r2SCAN+rVV10 gives a shorted capacitor of tetragonal (P4mm) PbZr0.5Ti0.5O3 (001) between LaO-ended LaNiO3(001) electrodes (17 cation planes thick, ending in (Zr,Ti)O2, ordered alloy, cubic perovskite LaNiO3 strained to fit the film, abrupt single-domain model, at the interface that the polarization points away from) (remark: not checked against measurements; the electrode is strained by up to 5.1%) an areal density of contacts from the film's Ti to the electrode's La of 12.6 per nm², a shortest length of contacts from the film's Ti to the electrode's La of 3.49 Å and a mean length of contacts from the film's Ti to the electrode's La of 3.49 Å.
RPBE ΔSCF on r2SCAN+rVV10 geometries predicts that a Ti atom (in C6H18N3Ti; bonded to 3 N, and to 3 Cu of the surface) of the adsorbed product of the step Ti(NMe2)4 → Ti(NMe2)3* + NMe2* on bare Cu(100) (coverage 0.99 per nm²) (remark: not checked against measurements; the product may have lower forms; less sure for a transition metal in a compound) has a core-level Ti 2p3/2 binding-energy shift (relative to Ti bonded to 4 N in gaseous Ti(NMe2)4, after adding the adsorbate-free surface's work function) of -0.96 eV.
r²SCAN predicts that O vacancy with added H near the amorphous HfO2/amorphous SiO2 interface (1.5 angstroms inside the SiO2 (amorphous) from interface 1) (remark: one site in one model; not checked against measurements) has a binding energy (positive if bound) relative to a free H atom (charge +1 before and after) of 4.06 eV, a binding energy (positive if bound) relative to a free H atom (charge 0 before and after) of 2.34 eV and a binding energy (positive if bound) relative to a free H atom (Fermi level at mid-gap of amorphous HfO2) of 3.22 eV.
optB88-vdW//rev-vdW-DF2 gives Rh(Me-amd)(CO)2* → Rh(CH3NC(CH3)NCH2)(CO)2* + H* over Rh(111) at 6.4 preadsorbed CH3 per nm² (1.57 nm² cell, Me-amd: N,N'-dimethylacetamidinate) (remark: the same calculation in rev-vdW-DF2 missed its lab check on clean surfaces' barriers; any barrier to entering the layer is left out) an energy of the transition state relative to the gas-phase reactant of -1.71 eV.
r²SCAN predicts that a Zn atom (bonded to 4 O; 3.35 Å from the defect) at an O vacancy holding one H (charge -1; as H on metal; the missing O was bonded to 2 Ga and 1 Zn; nearest metals Zn at 1.8 Å, Ga at 1.9 Å, Ga at 2.1 Å, Zn at 2.7 Å and Ga at 3.4 Å) in a-Ga-Zn-O (cation ratio Ga:Zn = 1:2) (remark: such values missed their lab check; a learned potential made the glass; metals trap two of the electrons, and in HSE06 such forms are almost never as stable as charge +1) has a quadrupole coupling C_Q of ⁶⁷Zn of -15.3 MHz and a field-gradient asymmetry η of 0.52.
LDA gives zinc- and titanium-codoped wurtzite AlN, with 16.7% and 16.7% of cation sites occupied, respectively ((0001) film, -1% biaxial strain, one Al32Zn8Ti8N48 SQS, lowest-barrier unconstrained switching path found, 48 f.u.) (remark: not checked against measurements) a switching barrier of 86.7 meV per formula unit.
PBEsol on HSE06 geometries predicts that Os substituting for Al (Os(Al)) in sapphire (aluminium oxide) (charge +1, spin 1, about C1 symmetry, nucleus: Al with 6 O at 1.83 to 2.00 Å, 2.87 Å from the atom with the most spin) (remark: not fully relaxed) has a quadrupole coupling eQVzz/h of ²⁷Al of -2.61 MHz and a net spin on the atom (in its Voronoi cell) of 0.006 electrons.
r²SCAN gives cubic zirconium(III) nitride (space group Fm-3m) ((110)[001] shear loading, all other σij = 0) a strain normal to the plane (at 21% shear strain) of -0.5 %, a strain normal to the plane (at 24.5% shear strain) of -0.7 %, a strain normal to the plane (at 28% shear strain) of -0.9 % and a strain normal to the plane (at 31.5% shear strain) of -1.2 %.
ωB97M-V/SMD//B3LYP-D4 predicts that the third transition state in the aqueous cleavage of the Si-N bond of Si(NH2)(OH)2-N(SiH3)2 (a cluster model of silicon nitride) by H3PO4 with H3O⁺ (3 further explicit waters, etchant at 1 mol/L, its parts already together, associative path; at this point: Si-N breaks) has a Si-N Wiberg bond order (bond to the leaving group) of 0.17, an intrinsic atomic orbital charge on the central Si of 1.91 e and an intrinsic atomic orbital charge on the leaving N of -1.14 e.
HSE06 on r2SCAN geometries gives GaAs (F-43m) with Al on 3.12% of the Ga sites (6.9×10²⁰ cm⁻³) (periodic array of neutral dopants, at the undoped r2SCAN lattice, no spin-orbit coupling) (remark: not checked against measurements) a dopant scattering potential for electrons (rms matrix element times cell volume, between states 0.96 Å⁻¹ apart and 0.42 eV from the band edge) of 26 eV Å³.
HSE gives Os substituting for Si (Os(Si)) in 4H-carborundum (space group P6_3mc) (4H polytype, charge +2, spin 1, on the quasi-cubic site of Si, about C3v symmetry, nucleus: C with 4 Si at 1.87 to 1.90 Å, 3.64 Å from the atom with the most spin, mean of 6 alike) an isotropic ¹³C hyperfine coupling a of 1.20 MHz, an axial ¹³C hyperfine coupling b (A∥ = a + 2b) of 0.53 MHz, a net spin on the atom (in its Voronoi cell) of 0.005 electrons and a net p spin on the atom (in its PAW sphere) of 0.003 electrons.
rev-vdW-DF2 predicts that the band of the C-H stretch of CH3 bonded to N (one mode per cell) at the reacting site after the step Hf-O-H* + SiH(NMe2)3 → Hf-O-SiH(NMe2)2* + HNMe2 (earlier: HfCl4 binds at O-H and loses Cl as HCl, then H2O replaces the grafted group's Cl with OH, releasing HCl (three times)) on α-cristobalite SiO2(101) with 4.9 single silanols per nm² (1.6 nm² cell) (remark: not checked against measurements; the product may have lower forms) has an infrared intensity (per cell, field normal to the surface) of 1.0 km/mol.
r2SCAN ΔSCF gives an In atom (neighbours O at 2.02, 2.03, 2.18, 2.22 and 2.28 Å; nearest metal In at 3.23 Å; 2.66 Å from the defect) at interstitial H (charge +1; as a hydroxyl; nearest metals Zn at 2.4 Å, In at 2.7 Å, In at 2.7 Å, Zn at 2.9 Å and Zn at 3.0 Å) in amorphous In-Ga-Zn oxide (In:Ga:Zn = 2:1:3) (remark: not checked against measurements; a learned potential made the glass; without the cell's charged background, about 0.2 eV higher per unit of positive charge) a core-level In 3d binding-energy shift (relative to its element's mean in the defect-free film) of 0.07 eV.
r2SCAN+rVV10 gives the reaction Si2H6 → SiH3* + SiH3* (dissociative adsorption) on bare Pt(111) surface (1.07 nm² slab cell) (remark: its electronic state is in doubt; other bonds change too) a zero-point correction to the reaction energy (from the separated reactants to the product) of -0.14 eV.
rev-vdW-DF2 on r2SCAN+rVV10 geometries predicts that the reaction Ge-O + CH3OH → Ge-OCH3 + H-O of one molecule with one Ge-O bond in amorphous-phase GeO2 (attack on the Ge of an GeO4 unit at one 1.77 Å bond chosen for a low saddle point, leaving O shared by 2 Ge with a bridging angle of 124°) (remark: barely checked against measurements; a learned potential made the glass; probably about 0.2 eV too low, to judge by coupled cluster on molecules) has a transition-state energy (relative to the free gas and the empty glass) of -0.18 eV.
GGA-PBEsol gives (Si, Ce) co-doped monoclinic ZrO2 (P21/c) with 3.12% Si and 3.12% Ce on the cation sites (no applied stress, one SQS realization with cell contents Zr30SiCeO64) a mean static permittivity (at fixed strain) of 20.4, a lowest principal static permittivity (at fixed strain) of 17.3, a middle principal static permittivity (at fixed strain) of 20.8 and a highest principal static permittivity (at fixed strain) of 23.0.
ωB97M-V/SMD//B3LYP-D4 predicts that the wet-etch step in which HF, with H3O⁺ present, breaks the Si-Si bond of Si(OH)2-Si on an edge of a ten-atom silicon cluster terminated by H (cluster model of the (100) Si face), in aqueous solution (3 additional explicit water molecules, 1 M preassociated etchant, associative pathway) (remark: this method missed its lab check; a lower path may exist) has a Gibbs energy barrier at 25 °C (largest rise from the reactants or any minimum reached first) of 80.5 kJ/mol and a log10 of the Eyring rate per bond in s⁻¹ (25 °C, 1 mol/L of preassociated etchant) of -1.3.
RPBE on rescaled rev-vdW-DF2 geometries gives outward diffusion of B at the Ni-terminated δ-Ni2Si(100) surface (axes b < a < c, 1.9 B atoms/nm², from its most stable site 2.15 to 4.3 Å deep to that up to 2.15 Å deep) (remark: not checked against measurements; a host atom moved far off its site; metastable, as a structure with a displaced host atom lies lower; a whole plane shifted sideways, so it may depend on the slab's size) an overall barrier (without zero-point energy) of 0.38 eV.
PBEsol on HSE06 geometries gives an O vacancy (charge 0; 1.3 Å into the amorphous In2O3 from the interface; nearest its centre are In at 1.8 Å, Hf at 2.3 Å and O at 2.4 Å) in a stack of non-crystalline HfO2 layer over a non-crystalline In2O3 underlayer (remark: atoms' shifts narrowly missed their lab check; one small model of the interface) an initial-state O 1s binding-energy shift caused by the defect (one atom 2.8 Å from the defect's centre, the lower in value of 2 sorts there) of 0.25 eV, an initial-state O 1s binding-energy shift caused by the defect (one atom 2.8 Å from the defect's centre, the higher in value of 2 sorts there) of 0.35 eV, an initial-state O 1s binding-energy shift caused by the defect (one atom 2.9 Å from the defect's centre) of 0.30 eV, an initial-state O 1s binding-energy shift caused by the defect (one atom 3.0 Å from the defect's centre, the lower in value of 2 sorts there) of 0.12 eV, an initial-state O 1s binding-energy shift caused by the defect (one atom 3.0 Å from the defect's centre, the higher in value of 2 sorts there) of 0.33 eV and an initial-state O 1s binding-energy shift caused by the defect (one atom 3.1 Å from the defect's centre) of 0.21 eV.
PBEsol ΔSCF on r2SCAN+rVV10 geometries predicts that an O atom (bonded to W) of intact adsorbed WOCl4 on Ir(111) slab with a p(2×2) array of O adatoms in threefold fcc positions (¼ monolayer) (adsorption density 0.98 nm⁻²) (remark: not checked against measurements; partly dissociated, with a bond stretched by over 18%; at best metastable, as a reacted form is lower; a bond of the surface opens) has a core-level O 1s binding-energy shift (relative to O bonded to W in gaseous WOCl4, after adding the adsorbate-free surface's work function) of -3.19 eV.
r2SCAN on r2SCAN+rVV10 geometries predicts that γ-InSe (R3m) doped with P on 2% of the Se sites (3.4×10²⁰ cm⁻³) (bulk, supercell with neutral dopants, site next to 3 In in the lower (−z) half-layer, fixed undoped r2SCAN+rVV10 lattice, Wyckoff site symmetry 3m, spin-orbit coupling omitted) (remark: the same calculation in HSE06 missed its lab check; another form is close in energy, and other methods may prefer it) has a calculated change in the band gap on doping (between the host-like band edges) of -0.053 eV.
PBE0-D3(BJ)//ωB97X-D3(BJ) gives the gas-phase protolysis MoBr4 + HCl → MoBr3Cl + HBr (remark: the same calculation in ωB97M-V missed its lab check on activation energies; part of the path wasn't followed, so the barrier may be higher) an activation enthalpy at 298 K (from separated reactants, triplet path) of 54.5 kJ/mol.
PBEsol on rescaled r2SCAN geometries gives a free-standing 1.84 nm thick (001) film of PdSi (space group Pnma) (24 atomic layers, both faces Si-terminated and cut 0.73 Å above the next Pd layer) (remark: not checked against measurements) an excess energy over the bulk crystal (0 K) of 0.178 eV/atom and an excess energy per nominal surface area (0 K) of 1.80 J/m².
HISS predicts that a complex of one oxygen vacancy and 2 hydrogen atoms near the interface of SiO2 on the polar surfaces of GaN (1.4 Å inside the a-SiO2 layer, measured from interface 2 with the N-face (000-1) of GaN) (remark: one site in one model; includes a wider rearrangement of the stack; not checked against measurements) has a passivation reaction energy (negative if exothermic) exchanging atoms with H2 molecules (Fermi level at mid-gap of GaN) of -0.02 eV.
BEEF-vdW on rev-vdW-DF2 geometries gives an ordered monolayer of the thiol C12H26S (R-SH → RS* + ½ H2, R = dodecyl) on bare Ti(0001) (3.85 molecules per nm², 2 per cell) (remark: not checked against measurements; r2SCAN+rVV10's magnetism here may be an artefact; without spin, though the layer may be magnetic) a reaction energy per molecule (from the uncoated surface and the gas, negative if favourable) of -3.14 eV.
B3LYP-D4/C-PCM gives the intermediate in the aqueous cleavage of the Si-O bond of Si(OH)-O at a corner of the cage Si4O6, whose other corners bear H (a cluster model of SiO2) by water (helped by H3PO4) (3 further explicit waters, etchant at 1 mol/L, associative path; at this point: adduct) a Si-O distance (bond to the leaving group) of 1.697 Å.
r2SCAN+rVV10 predicts that a neutral Al atom on Ga's site in bare (110) face of GaAs with +3.0% strain parallel to the surface (1.44 nm² slab cell) has a mean length of the Al atom's bonds to the host (in the top atomic layer) of 2.45 Å, a mean length of the Al atom's bonds to the host (in the second atomic layer) of 2.49 Å, a mean length of the Al atom's bonds to the host (in the third atomic layer) of 2.49 Å, a mean length of the Al atom's bonds to the host (in the fourth atomic layer) of 2.48 Å and a mean length of the Al atom's bonds to the host (in the sixth atomic layer) of 2.49 Å.
r2SCAN+rVV10//rev-vdW-DF2 gives the reaction Ta(NH2)I3* → Ta(NH)I3* + H* on N-terminated ε-TaN(10-11) (remark: this method puts whole depositions too far uphill; a pose with a barely broken bond is lower) a reaction energy (each species adsorbed separately) of 0.00 eV.
harmonic transition-state theory on RPBE//rev-vdW-DF2 predicts that the reaction Ru(CH2CHCHCH2)(PhEt)* → Ru(PhEt)* + CH2CHCHCH2* on Ru(0001) precovered with 7.5 O per nm² (1.59 nm² cell, PhEt: ethylbenzene) (remark: the barrier may be far too high, as the path may not begin at the reactant's lowest pose; DFT didn't follow the whole path; the saddle is mainly another motion than the bond's breaking; may be too fast, as any rise to the separated fragments isn't counted) has a log10 of the reaction probability per collision from the gas (300 °C, if the layer doesn't block it) of -27.0.
r2SCAN+rVV10 predicts that the removal of one surface atom as H2O(g) on initially bare hexagonal La2O3(0001), after adsorbing 1.7 HF per nm² (1.20 nm² cell) (remark: not checked against measurements; a rebuilt layer, which a real surface needn't reach; an upper bound) has a removal energy (at the easiest site found, with any ligands taken from the surface) of 1.41 eV.
r²SCAN gives a Ga atom (bonded to 5 O; 3.76 Å from the defect) at an O vacancy holding one H (charge -1; as H on metal; the missing O was bonded to 2 In and 1 Ga; nearest metals In at 1.9 Å, In at 1.9 Å, Ga at 1.9 Å, In at 3.3 Å and Ga at 3.5 Å) in a-In-Ga-O (cation ratio In:Ga = 1:2) (remark: such values missed their lab check; a learned potential made the glass; metals trap two of the electrons, and in HSE06 such forms are almost never as stable as charge +1) a quadrupole coupling C_Q of ⁷¹Ga of 21.5 MHz and a field-gradient asymmetry η of 0.20.
r2SCAN with HSE06 band edges gives Ir on Ga's site in GaAl7N8 (space group Cm) (an ordered alloy, in the growth that favours it most, with chemical potentials relative to the elements of -0.98 eV for Ir and -0.27 eV for Ga) (remark: an unsure finite-size correction; not checked against measurements) a formation energy with Fermi level at valence band top (charge +3) of 2.83 eV, a formation energy with Fermi level at valence band top (charge -3) of 19.17 eV and a formation energy with Fermi level at valence band top (charge -4) of 24.73 eV.